First-principles data

PbGa2S2Se2 in Cccm by r2SCAN meta-GGA => electron effective mass 0.39 electron masses